First-principles data

Formula, Space group, Case, Theory, Remark, Result
Ta3N5, Cmcm, "+3% uniaxial strain along [001], other dimensions held", r2SCAN, -, electron band mass 0.44 m_e
tetragonal CuRhTi4, P4/mmm, -, SevenNet-0 (machine-learned potential), -, VRH shear modulus G 27.55 GPa; Young's modulus E in the Hill approximation 77.56 GPa; elastic constant C11 170.7 GPa; elastic constant C12 135.6 GPa; elastic constant C13 122.4 GPa; elastic constant C33 159.8 GPa
rhombohedral Bi2FeNaO6, R3, -, PET-OMat-S (machine-learned potential), -, lowest ω_opt(Γ) (< 0 if imaginary) 107.5 cm⁻¹
HfTiSe4, C2, -, r2SCAN+D3(BJ), -, ρ 6.367 g/cm^3; average nearest-neighbor distance 2.567 Å; a-axis lattice constant 12.65 Å; cell length b 7.307 Å; cell parameter along the c axis 13.77 Å; lattice parameter β (conventional cell) 117.3 °
Hf3FeCo2, P-3m1, -, MACE-MPA-0 (machine-learned potential), -, VRH shear modulus G 63.08 GPa; Young's modulus E in the Hill approximation 164.8 GPa; elastic constant C11 226.6 GPa; elastic constant C12 100.4 GPa; elastic constant C13 100.0 GPa; elastic constant C33 224.2 GPa
hexagonal Fe3Ir, P6_3/mmc, "(0001) biaxial strain, ε = +1.5%", PBEsol, -, atomic volume 11.2 Å^3/atom
trigonal BrFeKO6, P312, under 5 GPa, HSE06, doubtful: two programs disagree under PBEsol, ⟨d⟩ from the Br site to its 6 NNs 1.766 Å
trigonal HfNb2O9Pb3, P-3m1, -, r2SCAN, -, atomic volume 13.6 Å^3/atom
CGaTa2 MAX phase, -, under 4 GPa, rSCAN, -, average DOS within approximately ±0.2 eV of the Fermi level 0.347 states/eV per atom
La2In2Ge2O, I4/mmm, on the lattice of La2Y2Ge2O, PBEsol, -, calculated band gap E_g 0.00 eV
Co3Mo2Al, P4/mmm, -, HSE06, -, lowest ω_opt(Γ) (< 0 if imaginary) 122.0 cm⁻¹
rhombohedral Hg4Se2Te3Zn, R3m, -, r2SCAN, -, atomic volume 31.7 Å^3/atom